At the LAK on r²SCAN geometries level, a Ga atom (bonded to 4 O; 2.06 Å from the defect) at an O vacancy (charge +2; the missing O was bonded to 1 In, 1 Ga and 1 Zn; nearest metals Ga at 2.1 Å, In at 2.4 Å, Zn at 2.4 Å, Zn at 2.8 Å and In at 3.2 Å) in underdense amorphous InGaZnO4 of density 5.24 g/cm³ (remark: such values missed their lab check; a learned potential made the glass) shows a quadrupole interaction constant C_Q of the ⁷¹Ga nucleus of -18.4 MHz.